First-principles data

Compound, Functional, Result
mullite-type Bi₂Al₄O₉(010) with a TiO₂(112) (I4₁/amd) overlayer, r²SCAN+rVV10, work of separation per unit area 0.213 J/m^2; closest atomic contact across the interface 2.08 angstrom; dipole-induced potential shift at the interface 0.935 eV
L12 VIr₃(100) with a bcc Li(100) overlayer, r²SCAN+rVV10, work of separation per unit area 3.42 J/m^2; closest atomic contact across the interface 2.56 angstrom; contact potential difference -2.13 eV